| compound | system | method | remark | ordinary weak-field Hall coefficient at 295 K (negative if electron-like) (field along a) [×10⁻¹⁰ m³/C] | ordinary weak-field Hall coefficient at 295 K (negative if electron-like) (field along c) [×10⁻¹⁰ m³/C] | ordinary weak-field Hall coefficient at 295 K (negative if electron-like) (averaged over directions) [×10⁻¹⁰ m³/C] |
|---|---|---|---|---|---|---|
| CuAu-type IrNb | at the r2SCAN equilibrium geometry | r2SCAN + Boltzmann transport with a constant relaxation time | this method missed its lab check on Hall coefficients for a constant mean free path; the lattice has imaginary phonons at 295 K in one or more functionals | 1.51 | 0.985 | 1.34 |